LiRu6Ta5(112) surface (space group Immm) by r2SCAN => surface energy γ 2.55 J m-2
BaO8Sr2V2(01-15) surface (space group R-3m) by r2SCAN+U => surface energy γ 0.68 J m-2
LaMg6Zn4(21-31) surface (space group P-6m2) by r2SCAN => surface energy γ 1.03 J m-2
Ca4Mg3H14 (space group P-62m), (11-23) surface by r2SCAN => surface energy γ 0.73 J m-2
AgCo3N(310) surface (space group Pm-3m) by r2SCAN => surface energy γ 1.86 J m-2
Cu2KS3(10-1) surface (space group P2_1/c) by r2SCAN (remark: may be polar) => surface energy γ 0.27 J m-2
O48PSr8Ta15(11-1) surface (space group P1) by r2SCAN => surface energy γ 0.95 J m-2
Ag3Ge2P6Sn3(110) surface (space group I-43m) by r2SCAN (remark: perhaps lowered by a distortion) => surface energy γ 0.81 J m-2
chalcopyrite As2MgSn(101) surface by r2SCAN+rVV10 => surface energy γ 0.83 J m-2
Bi3NbO7 (space group C2221), (110) surface by r2SCAN (remark: perhaps lowered by a distortion) => surface energy γ 0.57 J m-2
KCdGeAs2 (space group P-1), (010) surface by r2SCAN => surface energy γ 0.32 J m-2
BCFe2Lu(111) surface (space group Cmcm) by r2SCAN => surface energy γ 2.36 J m-2
CaAl2Si2-type As2BaCd2(0001) surface by r2SCAN => surface energy γ 0.52 J m-2
Cd7Mg8Se12Te4Zn(-121) surface (space group P1) by r2SCAN => surface energy γ 0.41 J m-2
BaOSb2Sr3(001) surface (space group I4mm) by r2SCAN+rVV10 => surface energy γ 0.49 J m-2
Ag2HgSSiTe3(11-1) surface (space group Cm) by r2SCAN+rVV10 => surface energy γ 0.39 J m-2
BDy2Rh6(331) surface (space group Fm-3m) by r2SCAN => surface energy γ 2.26 J m-2
Na4O6(41-50) surface (space group Cc) by r2SCAN (remark: perhaps lowered by a distortion) => surface energy γ 0.46 J m-2
B36PtSc8Ti9(10-14) surface (space group R-3m) by r2SCAN => surface energy γ 3.10 J m-2
O9S2Zn3(001) surface (space group P2_1/m) by r2SCAN => surface energy γ 0.58 J m-2
Hf2N3Y2(201) surface (space group C2/m) by r2SCAN => surface energy γ 1.73 J m-2
AlSe3Y(201) surface (space group Pm) by r2SCAN (remark: perhaps lowered by a distortion) => surface energy γ 0.40 J m-2
hexagonal GaO3Y(10-10) surface (space group P6_3cm) by r2SCAN => surface energy γ 1.10 J m-2
BaCd7Hg16Mg8S32(102) surface (space group I-42m) by r2SCAN => surface energy γ 0.44 J m-2